Computed values

Within r2SCAN, a carbon-for-nitrogen substitution (site 3 of 3) in trigonal HfTa5N6 (No. 164) (1-in-24 replacement) is found to have a density of states within about 0.4 eV of the Fermi level of 0.305 states/eV per atom.
A (100) slab of tetragonal ZrTi3N4 (No. 139) (6.5 Å thick) was studied in HSE06, where its theoretical band gap equals 0.00 eV.
cubic ZrPtZnIn (No. 216) was studied in PBEsol, where its density of states within about 0.2 eV of the Fermi level equals 0.419 states/eV per atom, its mean Fermi velocity equals 5.432 10⁵ m/s, its shear modulus (Hill average) equals 37.21 GPa, its Young's modulus (Hill average) equals 102.8 GPa, its elastic constant C11 equals 163.9 GPa and its elastic constant C12 equals 134.3 GPa.
tetragonal PdNiSn4 (No. 123) was studied in HISS, where its theoretical band gap equals 0.00 eV.
Within HISS, the (10-10) surface of Mg3ZrCu4 (R-3m) (6.4 Å film) is found to have a density of states within about 0.2 eV of the Fermi level of 0.383 states/eV per atom.
trigonal Li2ThBr6 (No. 162) was studied in LDA (VWN) (remark: doubtful), where its hole mass (harmonic mean over directions) equals 1.248 m_e.
Within SevenNet-0 (machine-learned potential), neutral antisite tellurium on the antimony sublattice in tetragonal NpSbTe (No. 129) (24-atom supercell, referenced to the pure elements) is found to have a formation energy of -0.19 eV.
Within PET-OMAD-S (machine-learned potential), Pt8Ag3PdGe4 (Cm) is found to have a formation energy of -0.24 eV/atom.